{"compound": "RuTi", "space_group": "#221", "system": "In on the Ti site, chemical potentials bounded by the elemental phases or spontaneous vacancy formation, competing compounds not considered", "method": "RPBE on r2SCAN geometries", "remark": "not checked against measurements", "solution energy (Ru-rich, In from bulk In) [eV]": -0.10, "solution energy (Ti-rich, In from bulk In) [eV]": 1.38}
{"compound": "near-interface V_Ga, fully strained (pseudomorphic) In0.5Ga0.5As on InP(001)", "system": "d = 2.3 Å from interface 1 into In0.5Ga0.5As, NN: 4 As", "method": "HSE06 hybrid DFT", "remark": "one site in one model; the defect moves or rebonds away from this site", "net spin moment (charge state +2) [μB]": 1, "shortest distance across the vacancy, As-As (charge state +2) [Å]": 2.46, "largest Hirshfeld spin of one atom, on In (charge state +2) [μB]": 0.22}
{"compound": "Cu(dmap)2 adsorbed on Al-terminated θ-CuAl2(001) precovered with 10.9 O per nm²", "system": "1.83 nm² cell, dmap: 1-dimethylamino-2-propoxide", "method": "RPBE//rev-vdW-DF2", "remark": "the same calculation in rev-vdW-DF2 missed its lab check on clean surfaces; the surface itself rearranges; the layer rearranges into a higher form than its reference, and a lower one may exist; an adsorbed state may be short-lived; it may split as it lands; a bond is so stretched that an adsorbate may be little more than its pieces; the layer has a lower arrangement that the search missed; the clean surface was searched harder than the layer; it binds differently on the clean surface", "change in adsorption energy from the clean surface (positive if weaker) [eV]": 0.95}
{"compound": "AlI3* dissociation into AlI2* and I* on Al-terminated Al3Ti(110) with 17.9 preadsorbed Ti atoms per nm²", "system": "supercell area of 1.4 nm²", "method": "harmonic transition-state theory on optB88-vdW//rev-vdW-DF2", "remark": "the same calculation in rev-vdW-DF2 missed its lab check on clean surfaces' barriers; the surface itself rearranges; the program warned about an electronic state; an adsorbate has partly split; it may split as it lands; the saddle is mainly another motion than the bond's breaking; may be too fast, as any rise to the separated fragments isn't counted; further bonds break past the saddle", "log10 of the forward rate constant in s⁻¹ (200 °C)": 12.2, "log10 of the forward rate constant in s⁻¹ (300 °C)": 12.2, "log10 of the forward rate constant in s⁻¹ (400 °C)": 12.3}
{"compound": "a Si vacancy near the interface of Al2O3 on Si(001)", "system": "0.2 Å into the Si from interface 1, the upper (001) face of Si against Al2O3, at a site bonded to 2 O + 2 Si", "method": "HSE06 hybrid DFT", "remark": "one site in one model; shallow levels aren't counted; includes a wider rearrangement of the stack; its rebonding leaves an atom further out short of a bond", "stable charge across the gap of Si [e]": 0.00}
{"compound": "bare InP(110)", "system": "etch step (*P)2(*PF)InF → the surface without it + InF(g) (InF leaving; once the site has reacted with 1 F2), 1.47 nm² cell", "method": "r2SCAN+rVV10", "remark": "the saddle covers only part of the step", "zero-point correction to the activation barrier [eV]": -0.04}
{"compound": "gas-phase reaction Cu(dmap)2 + H → Cu(CH3N(CH3)CH2CH(CH2)O)(dmap) + H2", "system": "dmap: 1-dimethylamino-2-propoxide", "method": "ωB97X-D3(BJ)", "remark": "a species has a lower, rearranged form", "Hirshfeld charge on the Cu in the first product [e]": 0.57}
{"compound": "cubic La2O3", "system": "interstitial Pd, using elemental reference phases for the atomic chemical potentials", "method": "rev-vdW-DF2 with HSE06 band edges", "remark": "a lower state may be missing; not checked against measurements", "formation energy with Fermi level in mid gap [eV]": 2.15, "most stable charge with Fermi level in mid gap [e]": 0.00}
{"compound": "H-covered Ge(001)-2×1", "system": "reaction SnCl4(g) + H* → SnCl3* + HCl(g) (exchange with a surface group; the two bonds swap partners) at a surface Sn atom next to Ge, 2.56 nm² cell", "method": "RPBE//r2SCAN+rVV10", "remark": "not checked against measurements", "activation barrier (from the adsorbed state) [eV]": 0.98, "transition-state energy (relative to the separated reactants) [eV]": 1.44, "reverse barrier (from the adsorbed products) [eV]": 1.51, "overall barrier (largest rise from any state to a later one, desorption included) [eV]": 1.44}
{"compound": "amorphous GaZnO_x (Ga/Zn = 1/1)", "system": "Ga atom (bonded to 4 O; 2.96 Å from the defect) at an O vacancy (charge +2; the missing O was bonded to 4 Zn; nearest metals Zn at 1.8 Å, Zn at 2.1 Å, Zn at 2.4 Å, Zn at 2.5 Å and Ga at 3.0 Å)", "method": "HSE06 on r2SCAN geometries", "remark": "such values missed their lab check; a learned potential made the glass", "quadrupole coupling C_Q of ⁷¹Ga [MHz]": 18.3}
{"compound": "amorphous In-Ga-Zn oxide (In:Ga:Zn = 1:3:6)", "system": "Zn atom (neighbours O at 2.00, 2.04 and 2.10 Å; H at 1.64 Å; nearest metal Zn at 2.62 Å; 1.64 Å from the defect) at interstitial H (charge -1; as H on metal; nearest metals Zn at 1.6 Å, Zn at 1.7 Å, Zn at 2.9 Å, Zn at 3.1 Å and Zn at 3.2 Å)", "method": "r2SCAN ΔSCF", "remark": "not checked against measurements; a learned potential made the glass; usually not the lowest form at this charge; includes a lasting rearrangement of the glass; without the cell's charged background, about 0.2 eV higher per unit of positive charge", "core-level Zn 2p binding-energy shift (relative to its element's mean in the defect-free film) [eV]": 0.74}
{"compound": "SiO2 on Si3N4", "system": "N atom (bonded to 3 Si at 1.77 to 1.81 Å; 4.6 Å from the defect's centre; 5.2 Å into the amorphous Si3N4 from the other interface) at an N vacancy (charge 0; spin moment 1 μB; 6.2 Å into the amorphous Si3N4 from the interface) in a stack", "method": "r2SCAN ΔSCF on HSE06 geometries", "remark": "atoms' shifts narrowly missed their lab check; one small model of the interface; the mean of any spin-split line", "core-level N 1s binding-energy shift (relative to the mean line inside the amorphous Si3N4 without the defect) [eV]": 0.49}